Simulation summary

We ran r²SCAN+rVV10 on the reaction N-H* + HfCp(NMe2)3 → N-Hf(C5H5)(NMe2)2* + HNMe2 (HfCp(NMe2)3 = (cyclopentadienyl)tris(dimethylamido)hafnium) at a full inhibitor layer of hexafluoroacetylacetone (enol) (bound by Hhfac + NH2* → C5HO2F6* + NH3; 1.7 per nm²), less one molecule per cell, on a-Si3N4 surface bearing 4.3 NH2 groups and 4.3 NH groups per nm² (cell footprint 1.16 nm²) (remark: not checked against measurements; its edge-sharing tetrahedra may be unusually reactive; one patch of a glass that a learned potential made; the slab has a lower form) and found that its transition-state energy (relative to the separated reactants) is -0.45 eV, its activation barrier (from the adsorbed state) is 0.72 eV, its shift of the transition-state energy by the inhibitor (inhibited less uninhibited surface, each at its best site) is 0.03 eV, its reaction energy (from the separated reactants to the adsorbed products) is -1.09 eV and its reaction energy (from the separated reactants to the separated products) is -0.62 eV.

When the initial uptake of bis(ethylcyclopentadienyl)ruthenium after the inhibitor isopropanol (100 Pa; a layer with a one-molecule gap in each cell wherever it stays) on clean TiN(100) vs. amorphous Si3N4 (4.3 NH2/nm², 4.3 NH/nm²) (precursor partial pressure 10 Pa) is calculated with transition-state theory on r²SCAN+rVV10 (no better than guessing on published processes) (remark: this method missed its lab check on sticking probabilities; first steps on ideal surfaces, not a film's selectivity; one patch of a glass that a learned potential made; the slab has a lower form; this approach missed its lab check on selectivity; uptake on Si3N4 is rough; uptake on TiN(100) is rough), the log10 of the uptake rate on TiN(100) over that on Si3N4 (150 °C) is 3.0, the log10 of the uptake rate on TiN(100) over that on Si3N4 (250 °C) is 2.5 and the log10 of the uptake rate on TiN(100) over that on Si3N4 (350 °C) is 2.2.